Calculated properties

Task: estimate the DD-r2SCAN result for Si on Al's site next to Y on Al's site in alpha-Al2O3 (R-3c) (in its lowest form at each charge) (remark: not checked against measurements).
Answer: V_rel (q = +1, EF = VBM) 9.6 Å3, trace of the relaxation volume tensor for q = +1, EF at the CBM 17.6 Å3, linear strain dependence of the formation energy under in-plane biaxial tension on (001), defect charge +1, Fermi level pinned at the valence band edge -291 meV/% and first derivative of the defect formation energy with respect to tensile strain, [100] uniaxial stress, q = +1, Fermi level pinned at the top of the valence band -103 meV/%

Q: What does DFT-r2SCAN give for the Al_{Si}-Al_{Si} associate in beta-trisilicon tetranitride (in its lowest form at each charge) (remark: not checked against measurements)?
A: The V_rel (q = 0) is 7.1 Å3, the strain derivative of the formation energy in charge state 0 under tensile biaxial strain in the (001) plane is -316 meV/%, the lowest slope of formation energy vs. tensile strain among defect orientations, uniaxial stress along [100], charge 0 is -116 meV/% and the maximum ∂E_form/∂ε over orientations, uniaxial tension along [100] with lateral relaxation, charge state 0 is -75 meV/%.

Task: estimate the DFT-HSE06 result for the Cr_{i}-In_{Si} associate in Si (elemental silicon) (in its lowest form at each charge).
Answer: V_rel (q = 0) 19.0 Å3, strain derivative of the formation energy in charge state 0 under tensile biaxial strain in the (001) plane -146 meV/%, lowest slope of formation energy vs. tensile strain among defect orientations, uniaxial stress along [110], charge 0 -79 meV/% and maximum ∂E_form/∂ε over orientations, uniaxial tension along [110] with lateral relaxation, charge state 0 -58 meV/%

Q: What does DFT-HSE06 give for Ga on As's site next to Zn on Ga's site in zinc-blende GaAs (F-43m) (in its lowest form at each charge)?
A: The V_rel (q = 0) is 8.6 Å3, the biaxial strain coefficient of the defect formation energy ((001) plane, tensile positive), lowest value over all orientations, charge state 0 is -66 meV/%, the maximum dE_f/dε over defect orientations for biaxial tensile strain in the (001) plane, charge state 0 is -34 meV/%, the lowest slope of formation energy vs. tensile strain among defect orientations, uniaxial stress along [110], charge 0 is -75 meV/% and the maximum ∂E_form/∂ε over orientations, uniaxial tension along [110] with lateral relaxation, charge state 0 is 10 meV/%.

Task: estimate the DFT-r2SCAN result for the W_{Hf}-C_{O} associate in m-hafnium(IV) oxide (in its lowest form at each charge) (remark: not checked against measurements).
Answer: V_rel (q = 0) -0.2 Å3, strain derivative of the formation energy in charge state 0 under tensile biaxial strain in the (001) plane 22 meV/% and dE_f/dε (uniaxial stress ∥ [100], tensile ε > 0, q = 0) 6 meV/%

Q: What does DFT-HSE06 give for the Li_{Ga}-Ge_{Ga} associate in GaN (gallium mononitride) (in its lowest form at each charge) (remark: not checked against measurements)?
A: The V_rel (q = -1, EF = VBM) is -0.5 Å3, the trace of the relaxation volume tensor for q = -1, EF at the CBM is -6.6 Å3, the linear strain dependence of the formation energy under in-plane biaxial tension on (001), defect charge -1, Fermi level pinned at the valence band edge is 26 meV/%, the strain derivative of the defect formation energy for uniaxial stress along [100] (tensile strain positive), charge state -1, EF at the VBM, minimum over defect orientations is 7 meV/% and the max. dE_f/dε over orientations (uniaxial stress ∥ [100], tensile ε > 0, q = -1, EF = E_VBM) is 9 meV/%.

Q: What does DFT-r2SCAN give for the Sc_{Al}-Sc_{Al} associate in AlN (aluminium nitride) (in its lowest form at each charge) (remark: not checked against measurements)?
A: The V_rel (q = 0) is 13.9 Å3, the strain derivative of the formation energy in charge state 0 under tensile biaxial strain in the (001) plane is -372 meV/%, the lowest slope of formation energy vs. tensile strain among defect orientations, uniaxial stress along [100], charge 0 is -135 meV/% and the maximum ∂E_form/∂ε over orientations, uniaxial tension along [100] with lateral relaxation, charge state 0 is -131 meV/%.

Task: estimate the DFT-r2SCAN result for the C_{N}-C_{N} associate in zinc-blende boron nitride (in its lowest form at each charge) (remark: not checked against measurements).
Answer: V_rel (q = 0) 3.6 Å3, biaxial strain coefficient of the defect formation energy ((001) plane, tensile positive), lowest value over all orientations, charge state 0 -216 meV/%, maximum dE_f/dε over defect orientations for biaxial tensile strain in the (001) plane, charge state 0 16 meV/%, lowest slope of formation energy vs. tensile strain among defect orientations, uniaxial stress along [110], charge 0 -109 meV/% and maximum ∂E_form/∂ε over orientations, uniaxial tension along [110] with lateral relaxation, charge state 0 112 meV/%

Q: What does DFT-HSE06 give for a W_{i} center in tetragonal germanium(IV) oxide (in the lowest form on its migration path) (remark: a rival form or path lies close; not checked against measurements)?
A: The V_rel (q = +3, EF = VBM) is 30.7 Å3 and the trace of the relaxation volume tensor for q = +3, EF at the CBM is 56.0 Å3.

Task: estimate the DFT-HSE06 result for the Ga_{Sn}-F_{O} associate in rutile tin(IV) oxide (in its lowest form at each charge) (remark: not checked against measurements).
Answer: V_rel (q = 0) -3.7 Å3, strain derivative of the formation energy in charge state 0 under tensile biaxial strain in the (001) plane 46 meV/% and dE_f/dε (uniaxial stress ∥ [100], tensile ε > 0, q = 0) 10 meV/%

Q: What does DFT-r2SCAN give for Co on Hf's site in HfSiO4 (I41/amd) (in its lowest form at each charge) (remark: not checked against measurements)?
A: The V_rel (q = -1, EF = VBM) is -2.9 Å3 and the trace of the relaxation volume tensor for q = -1, EF at the CBM is -6.8 Å3.

Q: What does DFT-HSE06 give for Hf on Y's site next to Si on Y's site in cubic Y2O3 (Ia-3) (in its lowest form at each charge) (remark: the pair may not be bound; not checked against measurements)?
A: The V_rel (q = +2, EF = VBM) is -18.9 Å3, the trace of the relaxation volume tensor for q = +2, EF at the CBM is -9.7 Å3, the minimum dE_f/dε over defect orientations for biaxial tensile strain in the (001) plane, q = +2, EF at the VBM is 132 meV/%, the upper bound over defect orientations of the formation energy change per unit tensile biaxial strain in the (001) plane, charge +2, Fermi level at VBM is 205 meV/%, the strain derivative of the defect formation energy for uniaxial stress along [110] (tensile strain positive), charge state +2, EF at the VBM, minimum over defect orientations is 24 meV/% and the max. dE_f/dε over orientations (uniaxial stress ∥ [110], tensile ε > 0, q = +2, EF = E_VBM) is 101 meV/%.

Task: estimate the DFT-HSE06 result for C on O's site next to Ge on In's site in bixbyite In2O3 (Ia-3) (in its lowest form at each charge) (remark: an unsure charge correction; not checked against measurements).
Answer: V_rel (q = +3, EF = VBM) 10.4 Å3 and trace of the relaxation volume tensor for q = +3, EF at the CBM 28.3 Å3

Q: What does DFT-r2SCAN give for a Li_{i} center in wurtzite beryllium monoxide (in the lowest form on its migration path) (remark: not checked against measurements)?
A: The V_rel (q = +1, EF = VBM) is 5.1 Å3 and the trace of the relaxation volume tensor for q = +1, EF at the CBM is 13.0 Å3.

Task: estimate the DFT-r2SCAN result for B trapped at a vacancy of Si in cubic Mo3Si (trimolybdenum silicide) (Pm-3n) (B next to 12 Mo) (remark: rough, from a coarse k-mesh).
Answer: relaxation volume ΔV_rel -5.1 Å3

Q: What does DFT-r2SCAN give for C trapped at a vacancy of V in trigonal V2N (divanadium nitride) (P-31m) (C next to 6 V, host N displaced off the lattice sites) (remark: rough, from a coarse k-mesh)?
A: The relaxation volume ΔV_rel is 1.7 Å3.